Simulation summary

RPBE ΔSCF on r²SCAN+rVV10 geometries predicts that an I atom (bonded to 3 Cu of the surface; one of 2 alike) of intact adsorbed SiH2I2 on clean Cu(111) surface (coverage 1.14 × 10¹⁴ cm⁻²) (remark: its lab check passed, but had no case like this; partly dissociated, with a bond stretched by over 18%; at best metastable, as a reacted form is lower) has a core-level I 3d5/2 binding energy (from the Fermi level, calibrated to one measured line) of 619.73 eV. transition-state theory on rev-vdW-DF2//r²SCAN+rVV10 gives the reaction [C5H14NSi]* + TaCl5 → Cl* + [C5H14NSi]TaCl4* at a full inhibitor layer of (dimethylamino)trimethylsilane (bound by SiMe3(NMe2) → SiC5H14N* + ½ H2; 2.0 per nm²) on clean Mo(110) surface (lateral cell area 1.54 nm², under 10 Pa of gas) (remark: not checked against measurements; an upper limit; with estimated vibrations) a log10 of the reaction probability per collision (400 °C) of 0.0. ωB97M-V//PBE0-D3(BJ) in PySCF predicts that the gas-phase reaction SiBr2I2 → SiBrI2 + Br (remark: not checked against measurements) has a reaction enthalpy at 298 K of 352.3 kJ/mol. LAK gives Au2Be (I4/mmm) (remark: not checked against measurements) a Fermi surface area summed over both spins of 35.0 Å⁻², a mean Fermi velocity of 13.4 ×10⁵ m/s and a density of states at the Fermi level of 0.242 states/(eV atom). r²SCAN+rVV10 predicts that a gain peak (mostly the umbrella of CH3 bonded to Si) in the infrared difference spectrum (after less before, reacting groups only, field normal to the surface, 20 cm-1 line width) of the step Si-H* + SiMe3Cl → Si-SiMe3* + HCl on H/Si(100)-(2×1) at 1 ML coverage (one H on each dimerized Si) (computational cell 1.2 nm² in area) (remark: the product may have lower forms) has a harmonic wavenumber of 1258 cm-1. ωB97M-V//ωB97X-D3(BJ) gives the electron-impact fragmentation of GaH2(NH3) gas into the cation GaH(NH3)⁺ and the atomic anion H⁻ (remark: not checked against measurements) a thermochemical threshold energy at 0 K of 8.17 eV. DD-PBE0 on HSE06 geometries gives a complex of the Sn vacancy and a F-on-O substitution in tetragonal rutile tin dioxide (charge -2, spin 1/2, about C1 symmetry, nucleus: Sn with 6 O at 2.03 to 2.07 Å, 3.95 Å from the atom with the most spin) (remark: the isotropic part lacks core polarization) an isotropic ¹¹⁹Sn hyperfine coupling a of 21.2 MHz and an axial ¹¹⁹Sn hyperfine coupling b (A∥ = a + 2b) of -0.30 MHz. RPBE//r²SCAN+rVV10 gives the reaction Zr* + F* + Hhfac(g) → Zr(hfac)* + HF(g) at a top Zr atom (originally bonded to 6 F) on (100)-oriented β-ZrF4 surface (periodic surface cell, 1.54 nm² in area) (remark: not checked against measurements) a reaction energy of the ligand's uptake of 0.62 eV. ωB97M(2)//PBE0-D3(BJ) predicts that the gas-phase reaction SiH2(NHtBu)2 + NH3 → SiH2(NH2)(NHtBu) + tBuNH2 (remark: not checked against measurements; the barrier from the reactants' complex may be much higher) has an activation enthalpy at 298 K (one step, from separated reactants) of 114.4 kJ/mol. HSE gives Ga on P's site in zinc-blende InP (F-43m) (net spin 2 μB at charge 0 and 1 μB at charge -1) (remark: the spin is unsure; such energies were too low in their lab check) a vertical emission energy if radiative (electron capture at charge 0) of 0.27 eV, a vertical photoionization energy (electron release from charge -1) of 0.80 eV, a vertical emission energy if radiative (hole capture at charge -1) of 0.55 eV and a vertical photoionization energy (hole release from charge 0) of 1.08 eV. PBEsol on HSE06 geometries predicts that a complex of a Ge-on-Si substitution and a B-on-Si substitution in quartz (silica) (P3221) (charge +1, spin 1, about C1 symmetry, nucleus: O with 2 Si at 1.59 to 1.63 Å, 2.6 Å from the atom with the most spin) (remark: HSE06, which gave the structure, may spread the hole too far) has an isotropic ¹⁷O hyperfine coupling a of -1.18 MHz, an axial ¹⁷O hyperfine coupling b (A∥ = a + 2b) of -5.81 MHz, a quadrupole coupling eQVzz/h of ¹⁷O of -5.02 MHz and a net spin on the atom (in its Voronoi cell) of 0.070 electrons. transition-state theory on r²SCAN+rVV10 predicts that the reaction O-H* + HfCl4 → O-HfCl3* + HCl at a full inhibitor layer of 3-hexyne (bound by hexyne + H* → C6H11*; 2.5 per nm²) on amorphous HfO2 with 6.7 OH per nm² (1.19 nm² cell, gas at 10 Pa) (remark: not checked against measurements; includes a rearrangement of the surface; one patch of a glass that a learned potential made; with estimated vibrations) has a log10 of the rate constant of desorption of the gaseous product in s⁻¹ (250 °C) of 12.9 and a log10 of the reaction probability per collision (250 °C) of -1.0. RPBE gives the B_Si substitutional defect at the (112) symmetric [1-10]-tilt grain boundary in C11b MoSi2 (solute coverage of one atom per 0.82 nm²) (remark: not checked against measurements) a Rice-Wang change in the work of separation per solute atom (negative if embrittling) (solute at its most stable site on either fracture surface) of 0.71 eV. r²SCAN gives Al substituting Cu at the metastable Σ5 (310)[001] symmetrical tilt grain boundary of θ-CuAl2 (antisite on the Cu sublattice, 2.7 Å from the boundary plane, areal density 1/0.91 nm⁻²) (remark: not checked against measurements) a segregation energy from a substitutional site in bulk CuAl2 (negative if bound) of -0.07 eV. optB88-vdW//rev-vdW-DF2 gives the reaction NH3* → NH2* + H* on Si-terminated MnP-type RhSi(011) (axes b < a < c) (remark: the same calculation in rev-vdW-DF2 missed its lab check) an activation barrier from the adsorbed reactant of 0.85 eV and an energy of the transition state relative to the gas-phase reactant of -0.28 eV. CCSD(T)//PBE0-D3(BJ) predicts that the gas-phase reaction SbH2(vinyl) → SbH3 + C2H2 (remark: not checked against measurements) has an activation enthalpy at 298 K (one step) of 297.6 kJ/mol.